Calculated properties

HSE12s predicts that K4MgCdSn2 in P-6m2 has a theoretical electronic gap between occupied and empty levels of 0.000 eV.
optB88-vdW predicts that the neutral Te vacancy (site 4 of 4) in ordered Pb3SnSe1.5Te2.5 in Amm2, no. 38 (32-atom cell) has a theoretical electronic gap between occupied and empty levels of 0.000 eV.
HSE06+D3(BJ) gives P at the Se position (site 4 of 6) in ZrSn4S4Se6 in P3m1, no. 156 (1 in 18) a theoretical electronic gap between occupied and empty levels of 0.000 eV.
hybrid DFT (HSE06) predicts that the neutral Zn vacancy (site 4 of 4) in ordered Cd0.125Hg0.375Zn0.5S in P3m1, no. 156 (48-atom cell) has a theoretical electronic gap between occupied and empty levels of 0.000 eV.